Computed values

NiPt(CN)6 [No. 225], T = 300 K | r2SCAN | median free path of the heat carriers 34 nm | median relaxation time of heat-carrying phonons 8.7 ps
alpha-Cu2P2O7, T = 300 K | r2SCAN | median free path of the heat carriers 9.9 nm | median relaxation time of heat-carrying phonons 3.7 ps
NaCuC2 [P4/mmm], at 300 K | r2SCAN | median free path of the heat carriers 23 nm | median relaxation time of heat-carrying phonons 1.8 ps